Computed values

Within transition-state theory on ωB97M-V//r²SCAN+rVV10, the reaction Ru(EtCp)2 → RuC14H17* + H* (Ru(EtCp)2 = bis(ethylcyclopentadienyl)ruthenium) at a full inhibitor layer of butanethiol (bound by BuSH → C4H9S* + H*; 0.7 per nm²) on SiO2 (amorphous, dried, strained exposed Si, 1.4 free OH/nm²) (1.45 nm² supercell, gas pressure 10 Pa) (remark: not checked against measurements; from a constrained structure, not a true saddle; one patch of a glass that a learned potential made; the product can fall back, so it assumes a further step that takes 1 s; the slab has a lower form; with estimated vibrations) is found to have a log10 of the net rate per site in s⁻¹ at 150 °C, ignoring competing reactions of -18.9, a log10 of the net rate per site in s⁻¹ at 250 °C, ignoring competing reactions of -17.2 and a log10 of the net rate per site in s⁻¹ at 350 °C, ignoring competing reactions of -17.0.

Within optB88-vdW//r²SCAN+rVV10, the reaction Cu(dmap)2 → Cu(dmap)* + dmap* (Cu(dmap)2 = bis(1-dimethylamino-2-propoxo)copper) on clean (100) surface of TiN (1.78 nm² supercell) (remark: r2SCAN+rVV10 missed its lab check on barriers; a higher saddle may lie on the way; a lower path may exist; a structure isn't fully relaxed; the adsorbed molecule has a nearly broken bond) is found to have an activation energy from the adsorbed state of 0.69 eV.

Triethylaluminium adsorbed on a full inhibitor layer of aniline (bound by aniline → C6H6N* + ½ H2; 5.4 per nm²) on clean (111) facet of Cu (1.48 nm² supercell) was studied in transition-state theory on r²SCAN+rVV10 (remark: not checked against measurements; with estimated vibrations), where its lg(k_des/s⁻¹), molecular desorption, T = 150 °C equals 12.4.

(cyclopentadienyl)trimethoxohafnium adsorbed on a full inhibitor layer of butanethiol (bound by BuSH + OH* → C4H9S* + H2O; 3.3 per nm²) on amorphous HfO2 with 6.7 OH/nm² (1.19 nm² supercell) was studied in transition-state theory on rev-vdW-DF2//r²SCAN+rVV10 (remark: not checked against measurements; one patch of a glass that a learned potential made; with estimated vibrations), where its lg(k_des/s⁻¹), molecular desorption, T = 150 °C equals 12.0.

The reaction Hf(NMe2)4 → C8H23HfN4* + H* (by C-H scission; Hf(NMe2)4 = tetrakis(dimethylamido)hafnium) at a full inhibitor layer of 1-hexene (bound by BuCHCH2 → C6H11* + ½ H2; 4.4 per nm²) on clean (0001) facet of Ru (1.57 nm² supercell, gas pressure 10 Pa) was studied in transition-state theory on r²SCAN+rVV10 (remark: not checked against measurements; the inhibitors move aside, over an unknown barrier; with estimated vibrations), where its activation energy of the reaction from the adsorbed state, from the local Arrhenius slope at 250 °C equals 2.22 eV, its log10(ν / s⁻¹) of the reaction out of the adsorbed state at 250 °C equals 8.6, its log10 of the surface reaction rate constant relative to the adsorbed state, k in s⁻¹, T = 250 °C equals -12.7, its log10 of the rate constant of the reverse reaction in s⁻¹ at 250 °C equals 5.2 and its log10 γ (γ = reaction probability per collision) at 250 °C equals -25.9.

Within r²SCAN+rVV10, the reaction [C5H4N]* + Mo(cht)(CO)3 → [C5H4N]Mo(cht)(CO)2* + CO (Mo(cht)(CO)3 = tricarbonyl(cycloheptatriene)molybdenum) at a full inhibitor layer of pyridine (bound by pyridine → C5H4N* + ½ H2; 4.7 per nm²) on clean (110) facet of W (1.48 nm² supercell) (remark: a spectator ligand has slipped on or left its metal; an unconfirmed saddle) is found to have a Bader atomic charge of the N atom taking part in the reaction, at the transition state of -1.14 e, a Bader atomic charge of the Mo atom taking part in the reaction, at the transition state of 1.31 e and a Bader atomic charge of the C atom taking part in the reaction, at the transition state of 1.15 e.